Q: What does r²SCAN+rVV10 give for NaH6TeO6F [R3, #146]?
A: The bulk modulus is 42 GPa.

Task: estimate the r²SCAN+rVV10 result for tetraborane (B4H10) [P21/c, #14].
Answer: distance to the next valence band 0.00 eV